Formula  Space group  Theory  Remark  Result
TiFeNi2  P4/mmm  r2SCAN  -  volume 11.8 A^3/atom
Co2Ga  I4/mmm, #139  r2SCAN  -  mean atoms-in-molecules (AIM) basin volume for Co 11.6 Å³; mean atoms-in-molecules (AIM) basin volume for Ga 12.1 Å³
HfVMo  Imma, #74  r2SCAN  -  imaginary part of the interband dielectric function at 0.5 eV 81; imaginary part of the interband dielectric function at 0.75 eV 59; imaginary part of the interband dielectric function at 1 eV 42; imaginary part of the interband dielectric function at 1.25 eV 36; imaginary part of the interband dielectric function at 1.5 eV 38; imaginary part of the interband dielectric function at 2 eV 37
EuHg2In  Fm-3m  r2SCAN  -  lightness (L*) 87; CIELAB a* 2; b* coordinate in CIELAB colour space 16; chroma C* 16
Rh2TiIn  Fm-3m, #225  r2SCAN  -  g(EF) 0.84 per eV per atom
TiPd5Cu2  I4/mmm, #139  r2SCAN  -  mean atoms-in-molecules (AIM) basin volume for Ti 9.5 Å³; mean atoms-in-molecules (AIM) basin volume for Pd 16.1 Å³; mean atoms-in-molecules (AIM) basin volume for Cu 11.2 Å³
YNiF6  P-1, #2  r2SCAN+U  -  mean Bader charge on yttrium atoms 2.44 e; mean Bader charge on nickel atoms 1.80 e; mean Bader charge on fluorine atoms -0.71 e
Zr2FeCo2  Immm, #71  r2SCAN  -  elastic stiffness C11 197 GPa; elastic stiffness C12 123 GPa; elastic stiffness C13 102 GPa; elastic stiffness C22 216 GPa; elastic stiffness C23 105 GPa; elastic stiffness C33 223 GPa
Sc3Rh  Immm  r2SCAN  -  volume 20.4 A^3/atom
Mg4CdIn3  P4/mmm  r2SCAN  -  ε1 at 633 nm -33; imaginary part of the relative permittivity at 633 nm 28
Sc2Co2Ge  C2/c, #15  r2SCAN  -  d ln M/d ln V 2.90; bulk modulus −V(∂P/∂V) 114 GPa
Sn2TaSe6  C2/m, #12  r2SCAN+rVV10  -  occupation n_5s per Sn atom 1.4; barycentre of the filled part of the Sn 5s band referenced to the Fermi energy -7.88 eV; occupation n_5p per Sn atom 2.0; occupation n_5d per Ta atom 3.6; occupation n_4p per Se atom 4.4; barycentre of the filled part of the Se 4p band referenced to the Fermi energy -3.04 eV
Bi2HfS5  Cmcm, #63  r2SCAN+rVV10  -  a-axis hole effective mass 0.37 mₑ; c-axis hole mass mh,c 0.69 mₑ; hole mass along the b-axis 3.7 mₑ
CeCdPa2O8  I-4m2, #119  r2SCAN  -  r2SCAN band gap without spin-orbit coupling 2.04 eV
orthorhombic perovskite CaOsO3  -  r2SCAN  -  volume 11.5 A^3/atom
RhCu5  C2/m  r2SCAN  -  mean atoms-in-molecules (AIM) basin volume for Rh 15.5 Å³; mean atoms-in-molecules (AIM) basin volume for Cu 11.2 Å³
Ba2InSn3  Fmmm, #69  r2SCAN  -  ε1 at 633 nm 1.6; imaginary part of the relative permittivity at 633 nm 17
Y3Cu4As4O2  I4/mmm, #139  r2SCAN  -  elastic stiffness C11 172 GPa; elastic stiffness C12 69.0 GPa; elastic stiffness C13 68.8 GPa; elastic stiffness C33 114 GPa; elastic stiffness C44 34.6 GPa; elastic stiffness C66 47.9 GPa
FeCo5  C2/m, #12  r2SCAN  -  mean Bader charge on iron atoms 0.26 e; mean Bader charge on cobalt atoms -0.05 e
La2Pd4GaSn  P-3m1, #164  r2SCAN  -  absolute value of the nuclear quadrupole coupling constant of gallium 44.0 MHz; highest Ga NQR frequency 22.0 MHz; principal EFG component Vzz at the Sn site 7.75 ×10²¹ V/m²; ηQ(Sn) 0.00
RbHg3Br7  C2/m  r2SCAN+rVV10  -  elastic stiffness C46 -1.2 GPa
Ag2ScTi2S6  P-31m, #162  r2SCAN  -  absolute value of the nuclear quadrupole coupling constant of sulfur 4.79 MHz; highest S NQR frequency 2.44 MHz
Cs2PaI2Cl4  I4/mmm, #139  r2SCAN+rVV10  -  fully spin-polarised energy range at the top of the valence band 2.13 eV; CBM offset between the two spin channels 0.47 eV
In8Se  I4/mmm, #139  r2SCAN  elastically unstable  elastic stiffness C11 26.7 GPa; elastic stiffness C12 46.0 GPa; elastic stiffness C13 30.7 GPa; elastic stiffness C33 53.0 GPa; elastic stiffness C44 1.6 GPa; elastic stiffness C66 11.0 GPa